{"formula": "monoclinic O2Zr", "case": "Si_Zr-Si_Zr pair, charge -1, spin 1/2, about C1 symmetry, nucleus: Zr with 7 O at 2.03 to 2.31 Å, 5.79 Å from the atom with the most spin", "xc": "HSE06 hybrid DFT", "remark": "hardly checked against measurements for such a metal; this charge is never the stable one; much of the isotropic part may be the PAW potential's error; the isotropic part is numerically unsure by about 3 MHz; the orbital term is left out, and may be large; the isotropic part lacks core polarization", "⁹¹Zr isotropic hyperfine coupling constant [MHz]": -9.00}
{"formula": "HfO4Zr", "sg": "Pc, no. 7", "case": "W_Hf-Al_Zr pair, polar orthorhombic phase, Hf and Zr in alternate (001) planes, charge -2, spin 3/2, about C1 symmetry, nucleus: Zr with 7 O at 2.05 to 2.24 Å, 3.42 Å from the atom with the most spin", "xc": "r²SCAN on HSE06 geometries", "remark": "hardly checked against measurements for such a metal; the isotropic part is numerically unsure by about 3 MHz; the isotropic part lacks core polarization; in a test radical the isotropic part was over 25% off the all-electron value", "⁹¹Zr isotropic hyperfine coupling constant [MHz]": -5.12}